- amorphous In-Ga-Zn-O (In:Ga:Zn = 2:1:1), O atom (neighbours Ga at 1.85 Å (which has 4 O), Zn at 1.91 Å (4 O), In at 2.23 Å (5 O), In at 2.24 Å (6 O); 3.13 Å from the defect) at an O vacancy (charge +2; the missing O was bonded to 1 In and 2 Ga; nearest metals Ga at 1.7 Å, Ga at 2.2 Å, In at 2.3 Å, Zn at 3.1 Å and In at 3.3 Å), 1 eV broadening, energies calibrated against the measured ZnO peak: LAK with a full core hole on r2SCAN geometries (remark: such values missed their lab check; a learned potential made the glass; includes a lasting rearrangement of the glass) O K-edge absorption onset at a cross section of 0.25 Mb 532.16 eV, spectral centroid E$_{c}$ of the oxygen K-edge absorption in the range 528 to 548 eV 538.83 eV, E$_{peak}$ (O K-edge XAS, peak 1 of 5) 533.6 eV, O K-edge photoabsorption peak location (no. 2 of 5) 536.1 eV, O K-edge absorption peak energy (3rd of 5 peaks) 538.1 eV, oxygen K-edge absorption peak energy (4th of 5 peaks) 542.2 eV
- initially bare GaAs(110), after adsorbing 3.0 Cl per nm², 1.35 nm² cell: RPBE//r2SCAN+rVV10 (remark: a rebuilt layer, which a real surface needn't reach; r2SCAN+rVV10 missed its lab check on level shifts) ΔV$_{vac}$ relative to the unmodified surface, referenced to the bulk-like potential in the slab interior 0.86 eV
- single Ta adatom on uncoated TaC(100): r2SCAN+rVV10 (remark: this method missed its lab check on barriers) adatom migration barrier for hopping in the most favourable direction 0.335 eV
- cubic Y$_{2}$O$_{3}$ (Ia-3), point defect Bi$_{\mathrm{Y}}$, q = 0, Y site (6 × O, 2.28 Å): DFT-r2SCAN (remark: such values missed their lab check, which had only other elements) initial-state Y 3d BE shift vs. the perfect crystal (avg. of 6 atoms, 3.5 Å from defect center) 0.00 eV, initial-state Y 3d BE shift vs. the perfect crystal (avg. of 3 atoms, 4.0 Å from defect center) -0.01 eV, initial-state Y 3d BE shift vs. the perfect crystal (avg. of 2 atoms, 5.3 Å from defect center) -0.03 eV
- interstitial H in amorphous In-Sn oxide (In:Sn = 9:1), 153-atom sample no. 3: DD-PBE0 + transition-state theory with r2SCAN prefactors (remark: a learned potential made the glass; the activation energy is too high, to judge by measurements on In-Ga-Zn oxides) log₁₀ D$_{q}$ (cm² s⁻¹), q = +1, at 100 °C -17.5, log₁₀ D$_{q}$ (cm² s⁻¹), q = +1, at 200 °C -13.9, log₁₀ D$_{q}$ (cm² s⁻¹), q = +1, at 300 °C -11.6, log₁₀ D$_{q}$ (cm² s⁻¹), q = +1, at 400 °C -10.0
- HCl/D0_23-ZrAl$_{3}$(110) (Al-terminated): optB88-vdW//rev-vdW-DF2 (remark: the same calculation in rev-vdW-DF2 missed its lab check) adsorption energy (negative values indicate binding) -0.29 eV
- low-density non-crystalline InGaZnO$_{4}$ (mass density 5.24 g/cm³), H atom (neighbours Zn at 1.72 Å (which has 3 O), In at 1.84 Å (4 O); nearest O at 2.89 and 2.90 Å) at an O vacancy holding two H (charge 0; as two H on metals; the missing O was bonded to 1 In, 1 Ga and 1 Zn; nearest metals Ga at 1.7 Å, Zn at 2.0 Å, In at 2.6 Å, Zn at 3.0 Å and In at 3.6 Å): LAK on r2SCAN geometries (remark: such values missed their lab check, which had only other elements; a learned potential made the glass; includes a lasting rearrangement of the glass) quadrupolar coupling C_Q(²H) 0.066 MHz, electric field gradient asymmetry parameter 0.29
- amorphous In-Ga-Zn-O (In:Ga:Zn = 3:1:1), O atom (bonded to 4 In at 2.13 to 2.59 Å), undefected host, quenched structure no. 8: r2SCAN with semicore states (remark: such values missed their lab check; a learned potential made the glass) nuclear quadrupole coupling constant C_Q of ¹⁷O 4.25 MHz
- hexagonal BN, V$_{\mathrm{B}}$-C$_{\mathrm{B}}$, at the measured lattice, charge -1, spin 1/2, about Cs symmetry, nucleus: B with 3 N at 1.39 to 1.47 Å, 1.39 Å from the atom with the most spin: DFT-HSE06 (remark: in a test radical the isotropic part was over 25% off the all-electron value) smallest-magnitude principal value of the ¹¹B hyperfine tensor -1.79 MHz, principal ¹¹B hyperfine coupling constant with the second-largest absolute value -10.1 MHz, ¹¹B hyperfine tensor eigenvalue of largest magnitude -13.8 MHz, core-polarization contribution to the ¹¹B isotropic hyperfine coupling constant 1.67 MHz
- diamond-cubic Ge (Fd-3m), point defect Au$_{\mathrm{Ge}}$, at the measured lattice, charge 0, spin 1/2, about Cs symmetry, nucleus: Ge with 4 Ge at 2.45 to 2.49 Å, 4.55 Å from the atom with the most spin, mean of 2 alike: r2SCAN on HSE06 geometries (remark: sensitive to the k-mesh; rough, as it's sensitive to the k-mesh; the isotropic part lacks core polarization) ⁷³Ge isotropic HF parameter a -4.97 MHz, uniaxial part (A∥ − A$_{iso}$)/2 of the Ge-73 hyperfine tensor -1.03 MHz
- amorphous In-Ga-Zn-O (In:Ga:Zn = 4:1:1), O atom (of a hydroxyl; neighbours Ga at 1.98 Å (which has 4 O), Zn at 2.05 Å (4 O), In at 2.23 Å (6 O); H at 1.023 Å; 1.02 Å from the defect) at interstitial H (charge +1; as a hydroxyl; nearest metals Zn at 2.4 Å, Ga at 2.5 Å, In at 2.6 Å, In at 2.8 Å and In at 2.9 Å): LAK on r2SCAN geometries (remark: such values missed their lab check; a learned potential made the glass) nuclear quadrupole coupling constant C_Q of ¹⁷O -3.28 MHz, electric field gradient asymmetry parameter 0.42
- amorphous Si3N4 with 4.3 NH2 and 4.3 NH per nm², etch step (*N)2(*NH)Si(OH) + H2O(g) + H2O(g) → (*N)2Si(OH)2···*NH2 + H2O(g) (H2O adding across the Si-N back bond (to *NH), with a second H2O as the proton's relay), at the Si that starts bonded to O at 1.64, N at 1.71, N at 1.79 and N at 1.86 Å, 1.16 nm² cell: r2SCAN+rVV10 (remark: one patch of a glass that a learned potential made; one site of one small amorphous model; other bonds change too; the surface is metastable, as it has a lower form) ZPE correction to the activation energy from the adsorbed state -0.12 eV, ΔE$_{ZPE}$ of the transition state vs. separated reactants 0.09 eV
- P21/c monoclinic ZrO$_{2}$ with 3.12% Y and 3.12% Gd cation-site substitution and 1.56% compensating O-site vacancies, fully relaxed, single Zr$_{30}$YGdO$_{63}$ SQS: r2SCAN+rVV10 density 5.824 g/cm³, effective infrared-active mode frequency 345 cm^-1
- (101) surface of α-cristobalite SiO$_{2}$ with 4.9 Q³ silanols/nm², band of the Si-O stretch of OH bonded to Si (mixed with the motion of the slab's own bonds; the lower in wavenumber of 2 such; 2 modes per cell) at the reacting site after the step O-H* + SiMe3(NEt2) → O-SiMe2(NEt2)* + CH4, simulation cell of 1.6 nm²: DFT-PBEsol (remark: not checked against measurements; the product may have lower forms; rough, from few k-points) IR band intensity per simulation cell (sum over both field directions parallel to the surface) 280 km/mol
- reaction Mo(CH3C(CH2)(CH3)N)((CH3)3CN)(N(CH3)2)2* → Mo((CH3)3CN)(N(CH3)2)2* + CH3C(CH2)(CH3)N* on Mo/N-terminated β-Mo2N(001): rev-vdW-DF2 (remark: this method puts whole depositions too far uphill) ΔE$_{r}$ (each adsorbed species calculated separately) 0.00 eV
- ZnS (F-43m), interstitial Cu at the intrinsic stacking fault on (111), charge +1: HSE06 on r2SCAN geometries (remark: not checked against measurements) minimum segregation energy over sites in the planar fault, for the side of the polar fault on which the defect has the lower energy, negative if bound to the fault 0.181 eV, dopant segregation energy at the most favorable site near the fault, taken from the side of the polar fault with the lower dopant energy, negative values meaning segregation is favored -0.007 eV
- SiHCl$_{3}$* → SiHCl$_{2}$* + Cl* on I-precovered, Si-terminated tetragonal MoSi$_{2}$(112) (5.6 I/nm²), A = 1.24 nm²: harmonic transition-state theory on optB88-vdW//rev-vdW-DF2 (remark: the same calculation in rev-vdW-DF2 missed its lab check on clean surfaces' barriers; the surface itself rearranges; the layer rearranges into a higher form than its reference, and a lower one may exist; the barrier may be too high, as the path starts above the reactants' lowest state; the search may have missed a lower arrangement of the layer) base-10 logarithm of the per-site reverse rate constant in s⁻¹ at 300 °C and unit coverages 2.9
- NbAl3 (I4/mmm), dissolved Mo, rich limits set by the pure elements or spontaneous vacancies, ignoring other compounds: PBEsol on r2SCAN geometries (remark: the same calculation in r2SCAN missed its lab check; this route is in doubt) Nb-rich equilibrium activation enthalpy of diffusion via V_Al, with its most stable site as the zero of energy 3.39 eV, activation energy for Al-vacancy-mediated diffusion at equilibrium under Al-rich conditions, referenced to the most stable site 6.22 eV
- adsorbate-free Rh(111), surface Rh atom (bonded to 9 Rh, and to O of the adsorbate; 0.1 Å above the adsorbate-free surface's top heavy atom) beside reacted WOCl4 (split into Cl2OW (on Rh) and 2 × Cl (on Rh)), surface concentration Γ = 1.01 nm⁻²: PBEsol ΔSCF on r2SCAN+rVV10 geometries (remark: its lab check passed, but had no case like this; other products may be lower) Rh 3d5/2 core-level binding energy (CLBE, Fermi-level reference, aligned to one measured peak) 306.90 eV, Rh 3d5/2 binding energy shift relative to the substrate peak -0.32 eV
- monoclinic HfO$_{2}$ (P2$_{1}$/c), Nb$_{\mathrm{Hf}}$-Lu$_{\mathrm{Hf}}$, charge -1, spin 1/2, about C1 symmetry, nucleus: O with 3 Hf at 2.11 to 2.27 Å and 1 Nb at 2.21 Å, 2.21 Å from the atom with the most spin: r2SCAN on HSE06 geometries C$_{Q}$(¹⁷O) 1.07 MHz, Voronoi spin population of the atom 0.031 electrons
- adsorbed cyclo-CH(SiCl$_{3}$)CHCHCHCH on the Si-terminated (210) surface of HfSi (indexed with b < c < a): rev-vdW-DF2 change in zero-point energy upon adsorption -0.02 eV, net adsorbate charge (Bader partitioning of the electron density) -0.28 e, Δφ on adsorption at 1.07 nm² per adsorbate -0.41 eV, maximum harmonic vibrational wavenumber of the adsorbate 3137 cm^-1
- second intermediate along the reaction coordinate for Ge–Si cleavage by OH⁻ in water (SiGe modeled as a Ge(SiH$_{3}$)(OH)$_{2}$-SiH$_{3}$ cluster), 1 further explicit water, etchant at 1 mol/L, associative path; at this point: with the bond broken and a new group on the center: B3LYP-D4/C-PCM Ge–Si_LG distance (LG: leaving group) 3.941 Å
- the aqueous oxidation of the Ge-Ge bond of GeH2(GeH3)-GeH3 (a cluster model of germanium) by H2O2 with HF, 3 further explicit waters, etchant at 1 mol/L, its parts already together, one-step oxidation: LC-ωPBE-D3(BJ)/SMD//B3LYP-D4 (remark: this method missed its lab check; the change with temperature is unreliable; B3LYP-D4 and ωB97M-V disagree, so the saddle may be misplaced; ωB97M-V's barriers for Ge and SiGe are far above those from measured etch rates) log10 of the pseudo-first-order Eyring rate constant per bond in s⁻¹ at 80 °C and 1 mol/L preassociated etchant -16.9
- O(2×1)/Mo(110) with threefold-hollow adsorption at θ_O = 0.5, surface Mo atom (bonded to 2 O and 10 Mo, and to N of the adsorbate; 1.0 Å below the adsorbate-free surface's top heavy atom) beside the adsorbed product of the step SiH3(NiPr2) → SiH3* + NiPr2*, surface concentration Γ = 0.89 nm⁻²: r2SCAN ΔSCF on r2SCAN+rVV10 geometries (remark: its lab check passed, but had no case like this; the product may have lower forms) Mo 3d5/2 core-level binding energy (CLBE, Fermi-level reference, aligned to one measured peak) 228.35 eV, Mo 3d5/2 binding energy shift relative to the substrate peak 0.46 eV, Mo 3d5/2 core-level shift excluding final-state screening, relative to the same line of the substrate 0.53 eV, relaxation contribution to the Mo 3d5/2 chemical shift with respect to the substrate peak -0.07 eV
- amorphous In-Ga-Zn-O (In:Ga:Zn = 2:1:3), 13 O atoms (those within 4 Å of the defect) at an O vacancy holding one H (charge -1; as H on metal; the missing O was bonded to 1 In and 2 Zn; nearest metals Zn at 1.2 Å, In at 1.8 Å, Zn at 2.0 Å, Zn at 3.2 Å and Zn at 3.3 Å): DFT-r2SCAN (remark: not checked against measurements; a learned potential made the glass; it may ionize in a larger cell; metals trap two of the electrons, and in HSE06 such forms are almost never as stable as charge +1; without the cell's charged background, about 0.2 eV higher per unit of positive charge) mean O 1s binding energy shift in the initial-state approximation, relative to the same atoms without the defect -0.06 eV
- Ga-Zn-O in the amorphous phase (Ga:Zn at. ratio 1:1), O atom (bonded to 3 Zn; 2.51 Å from the defect) at an O vacancy holding one H (charge -1; as H on metal; the missing O was bonded to 2 Ga and 1 Zn; nearest metals Ga at 1.7 Å, Ga at 2.0 Å, Zn at 2.2 Å, Ga at 3.6 Å and Ga at 3.6 Å): LAK on r2SCAN geometries (remark: such values missed their lab check; a learned potential made the glass; metals trap two of the electrons) nuclear quadrupole coupling constant C_Q of ¹⁷O 3.46 MHz
- Rh_Mo in Mo$_{3}$Si(110) (Si-terminated, site depth 1.5 Å): rev-vdW-DF2 (remark: this method missed its lab check on pure metals) E$_{sub}$ (Rh replacing Mo, solid Rh and Mo as references) 0.37 eV, energy change on moving the impurity to this site from an equivalent site 4.1 Å below the surface -0.22 eV
- ordered Hf$_{0.5}$Zr$_{0.5}$O$_{2}$ (Pc), Ta$_{\mathrm{Hf}}$-C$_{\mathrm{O}}$, spin-1/2 center of approximate C1 symmetry in the 0 charge state, on the O site bonded to 2 Hf and 1 Zr (mean bond length 2.11 Å), polar o-phase, Hf and Zr ordered on alternate (001) planes: DD-PBE0 on HSE06 geometries (remark: this charge is never the stable one) net spin magnetization summed over all C sites 0.67 electrons, net spin magnetization summed over all Hf sites 0.01 electrons, net spin magnetization summed over all O sites 0.24 electrons, net spin magnetization summed over all Ta sites 0.07 electrons, net spin magnetization summed over all Zr sites 0.01 electrons
- gaseous Ga(OH)F2: ωB97X-D3(BJ) dipole moment 2.05 D
- Ge monovacancy in the vicinity of the Si$_{0.75}$Ge$_{0.25}$(001)/SiO$_{2}$ interface with Si$_{0.75}$Ge$_{0.25}$ epitaxially strained to Si, 6.1 Å deep in Si$_{0.75}$Ge$_{0.25}$ from interface 2, site coordinated by 1 Ge and 3 Si: DFT-HSE06 (remark: one site in one model) total spin magnetisation in charge state +1 1 μB, shortest Si-Ge distance across the vacancy in charge state +1 3.02 Å, maximum on-site spin moment from Hirshfeld partitioning, on Si, charge state +1 0.46 μB
- surface reaction SiF$_{2}$CH$_{3}$_ads → SiFCH$_{3}$_ads + F_ads on single-crystal Pt(111): rev-vdW-DF2 silicon-fluorine distance in the activated complex (bond being broken) 2.57 Å, TS imaginary mode frequency with a frozen slab (absolute value) 138 cm^-1, net atomic Bader charges summed over the adsorbate in the transition state 0.35 e, ZPE correction to the forward barrier -0.05 eV
- 6-layer MoS$_{2}$ with AbA BcB CaC AbA BcB AbA stacking, stacking sequence read from the bottom up, capital letters denote anions: r2SCAN+rVV10 (remark: not checked against measurements) atom-averaged electrostatic potential of layer 5 minus that of layer 4 (counting from the bottom) -55.3 mV, interlayer charge transfer (electrons moving from layer 4 up to layer 5) 1.78 ×10¹² cm⁻², atom-averaged electrostatic potential of layer 6 minus that of layer 5 (counting from the bottom) 45.4 mV, interlayer charge transfer (electrons moving from layer 5 up to layer 6) -1.68 ×10¹² cm⁻²